Calculated properties

Compound; Symmetry; System; Method; Remark; Formation energy [eV]
half-Heusler VCoSb; -; neutral Co antisite on the vanadium site, 24-atom supercell, elemental reference states; PET-OMat-S (machine-learned potential); -; 0.74
ordered W0.5Mo0.5Te2; #187; neutral vacancy on the Te sublattice (next to 3 W), 24-atom supercell, elemental reference states; PET-MAD-S 1.6 (machine-learned potential); doubtful: it includes the strain energy of another functional's geometry; 2.69
InAl2Sb3; #156; neutral In antisite on the Sb site (next to 1 Al and 3 In), 24-atom supercell, elemental reference states; PBEsol+D3; doubtful: it includes the strain energy of another functional's geometry; 1.21
InSb; -; neutral H at an interstitial site, supercell size: 32 atoms, chemical potential limit: Sb-rich; PET-OMat-S+D3(BJ) (machine-learned potential); -; 0.88
ordered In0.5Ga0.5Se; #160; neutral vacancy on the Ga sublattice, 28-atom supercell, elemental reference states; PBE+D4; doubtful: it includes the strain energy of another functional's geometry; 1.99
ordered PbSe0.5Te0.5; #2; neutral Pb antisite on the Te site (site 2 of 2), 24-atom supercell, elemental reference states; optB88-vdW; doubtful: it includes the strain energy of another functional's geometry; 2.20
NiSi3P4; #121; neutral Ni antisite on the Si site (site 2 of 2), 32-atom supercell, elemental reference states; DFT-r2SCAN; -; 0.02
ZrTa4C5; C2/m; neutral Ta vacancy (site 2 of 2), 30-atom cell, from the pure elements; DFT-PBE; -; 5.48
ZnSiO3; R32; neutral Si vacancy, 40-atom cell, from the pure elements; MACE-MPA-0+D3(BJ) (machine-learned potential); -; 10.99
HfSSe; #156; neutral vacancy on the S sublattice, referenced to the elemental phases, 27 atoms per supercell, biaxial ε_∥ = +1.5% in (0001); PBE+D3(BJ); -; 4.11
ordered Ge0.25Si0.75O2; #65; neutral Ge antisite on the Si site (site 2 of 2), 24-atom supercell, elemental reference states; DFT (LDA); doubtful: it includes the strain energy of another functional's geometry; 3.58
ordered Cd0.5Zn0.5S; #156; neutral vacancy on the Zn sublattice, 36-atom supercell, elemental reference states; DFT-PBEsol; doubtful; 3.96
Lu2Si2O7; C2/m; neutral O interstitial, 33-atom cell, from the pure elements; DFT-PBE; -; 1.66
HfZr3NbN5; #8; neutral vacancy on the N sublattice (next to 1 Hf and 5 Zr), 30-atom supercell, elemental reference states; DFT-PBE; doubtful: it includes the strain energy of another functional's geometry; 3.38
ordered In0.75Ga0.25Se0.75S0.25; #156; neutral Se antisite on the S site, 32-atom supercell, elemental reference states; r2SCAN+D4; doubtful: it includes the strain energy of another functional's geometry; 0.20
Pb2SnSe3; P2/m; neutral Se vacancy (site 4 of 4), 24-atom cell, from the pure elements; DFT-PBEsol; doubtful; 2.15